Computed values

compound	space group	functional	result
Ba4SrPa3O12	Im-3m	r²SCAN	electric field gradient Vzz at Ba 0.07 ×10²¹ V/m²; electric field gradient asymmetry η at the barium nucleus 0.05; absolute value of the nuclear quadrupole coupling constant of barium 0.415 MHz; highest nuclear quadrupole resonance frequency of barium 0.208 MHz; electric field gradient Vzz at Sr 0.00 ×10²¹ V/m²
anti-ReO3-type Na3N	-	r2SCAN+rVV10	electric field gradient Vzz at Na -4.69 ×10²¹ V/m²; electric field gradient asymmetry η at the sodium nucleus 0.00; absolute value of the nuclear quadrupole coupling constant of sodium 11.8 MHz; highest nuclear quadrupole resonance frequency of sodium 5.90 MHz; electric field gradient Vzz at N 0.00 ×10²¹ V/m²
MoPt2Si3	Pmc2_1	r²SCAN	electric field gradient Vzz at Mo -3.49 ×10²¹ V/m²; electric field gradient asymmetry η at the molybdenum nucleus 0.51; absolute value of the nuclear quadrupole coupling constant of molybdenum 1.86 MHz; highest nuclear quadrupole resonance frequency of molybdenum 0.533 MHz
SmNiB4	I4/mmm	r²SCAN	electric field gradient Vzz at Ni -3.43 ×10²¹ V/m²; electric field gradient asymmetry η at the nickel nucleus 0.85; absolute value of the nuclear quadrupole coupling constant of nickel 13.4 MHz; highest nuclear quadrupole resonance frequency of nickel 7.48 MHz
C11H13NO	P2_1	r2SCAN+rVV10	electric field gradient Vzz at O 17.5 ×10²¹ V/m²; electric field gradient asymmetry η at the oxygen nucleus 0.78; absolute value of the nuclear quadrupole coupling constant of oxygen 10.8 MHz; highest nuclear quadrupole resonance frequency of oxygen 2.98 MHz; electric field gradient Vzz at N -6.80 ×10²¹ V/m²; electric field gradient asymmetry η at the nitrogen nucleus 0.12
La3ZnO6	Cmc2_1	r²SCAN	electric field gradient Vzz at Zn 8.18 ×10²¹ V/m²; electric field gradient asymmetry η at the zinc nucleus 0.48; absolute value of the nuclear quadrupole coupling constant of zinc 24.1 MHz; highest nuclear quadrupole resonance frequency of zinc 6.95 MHz
La2NiZn	P21/m	r²SCAN	electric field gradient Vzz at Ni -7.67 ×10²¹ V/m²; electric field gradient asymmetry η at the nickel nucleus 0.91; absolute value of the nuclear quadrupole coupling constant of nickel 30.0 MHz; highest nuclear quadrupole resonance frequency of nickel 17.0 MHz; electric field gradient Vzz at Zn 6.86 ×10²¹ V/m²; electric field gradient asymmetry η at the zinc nucleus 0.58
Ga5Al	P2_1/m	r²SCAN	electric field gradient Vzz at Al 1.10 ×10²¹ V/m²; electric field gradient asymmetry η at the aluminum nucleus 0.39; absolute value of the nuclear quadrupole coupling constant of aluminum 3.90 MHz; highest nuclear quadrupole resonance frequency of aluminum 1.14 MHz
Mg8Pd2In	C2/m	r²SCAN	electric field gradient Vzz at Pd -1.10 ×10²¹ V/m²; electric field gradient asymmetry η at the palladium nucleus 0.02; absolute value of the nuclear quadrupole coupling constant of palladium 17.6 MHz; highest nuclear quadrupole resonance frequency of palladium 5.28 MHz; electric field gradient Vzz at In 3.30 ×10²¹ V/m²; electric field gradient asymmetry η at the indium nucleus 0.34
BiFeTaO6	P4_2nm	r2SCAN+U	electric field gradient Vzz at Ta -11.2 ×10²¹ V/m²; electric field gradient asymmetry η at the tantalum nucleus 0.87; absolute value of the nuclear quadrupole coupling constant of tantalum 860 MHz; highest nuclear quadrupole resonance frequency of tantalum 169 MHz
Sc3CuIn3Si2	P-62m	r²SCAN	electric field gradient Vzz at Si -3.04 ×10²¹ V/m²; electric field gradient asymmetry η at the silicon nucleus 0.00
CaYSi4	Immm	r²SCAN	electric field gradient Vzz at Ca 0.87 ×10²¹ V/m²; electric field gradient asymmetry η at the calcium nucleus 0.59; absolute value of the nuclear quadrupole coupling constant of calcium 0.862 MHz; highest nuclear quadrupole resonance frequency of calcium 0.178 MHz; electric field gradient Vzz at Y 3.26 ×10²¹ V/m²; electric field gradient asymmetry η at the yttrium nucleus 0.71
metascolecite (CaAl2Si3O10·2H2O)	-	r²SCAN	electric field gradient Vzz at Ca 2.56 ×10²¹ V/m²; electric field gradient asymmetry η at the calcium nucleus 0.12; absolute value of the nuclear quadrupole coupling constant of calcium 2.53 MHz; highest nuclear quadrupole resonance frequency of calcium 0.541 MHz
Na2Cd3Si3O10	C2/c	r²SCAN	electric field gradient Vzz at Na 1.26 ×10²¹ V/m²; electric field gradient asymmetry η at the sodium nucleus 0.53; absolute value of the nuclear quadrupole coupling constant of sodium 3.16 MHz; highest nuclear quadrupole resonance frequency of sodium 1.65 MHz
CuAu6In	P4/mmm	r²SCAN	electric field gradient Vzz at Cu 0.39 ×10²¹ V/m²; electric field gradient asymmetry η at the copper nucleus 0.00; absolute value of the nuclear quadrupole coupling constant of copper 2.10 MHz; highest nuclear quadrupole resonance frequency of copper 1.05 MHz; electric field gradient Vzz at In 0.51 ×10²¹ V/m²; electric field gradient asymmetry η at the indium nucleus 0.00
Sr2Pt3AlSi4	P-4m2	r²SCAN	electric field gradient Vzz at Sr 2.97 ×10²¹ V/m²; electric field gradient asymmetry η at the strontium nucleus 0.46; absolute value of the nuclear quadrupole coupling constant of strontium 21.9 MHz; highest nuclear quadrupole resonance frequency of strontium 3.59 MHz; electric field gradient Vzz at Al -1.90 ×10²¹ V/m²; electric field gradient asymmetry η at the aluminum nucleus 0.00